DFT results

Compound & System & Method & Remark & Result \\
\hline
H$_2$O$_2$ on an a-InGaZnO$_4$ surface with an OH density of 6.9 nm⁻² & 0.86 intact molecules per nm² & r²SCAN+rVV10 & one small patch, and a learned potential made the glass; the surface is metastable, as it has a lower form & net Bader charge on the adsorbate -0.08 e; vacuum level shift on adsorption -0.06 eV \\
SiOCH, modeled as methylated amorphous SiO$_2$ with 2.8 Si-CH$_3$ and 1.4 OH per nm² & reaction [CHO2]* + Ru(tmm)(CO)3 → [CHO2]Ru(tmm)(CO)2* + CO (Ru(tmm)(CO)3 = tricarbonyl(trimethylenemethane)ruthenium) at a full inhibitor layer of HCOOH (bound by HCOOH + OH* → CHO2* + H2O; 1.4 per nm²), less one molecule per cell,, A = 1.45 nm² per cell & r²SCAN+rVV10 & not checked against measurements; one patch of a glass that a learned potential made; the slab may have a lower form & reaction energy (from the separated reactants to the adsorbed products) 0.92 eV; reaction energy (from the separated reactants to the separated products) 1.13 eV \\